Simulation summary

KReF₆ [R-3m, #166]; DFT (r2SCAN); mean atomic volume 15 A^3/atom
RhRu₄Ni₃ [P2/m, #10]; DFT (LDA); mean atomic volume 12 A^3/atom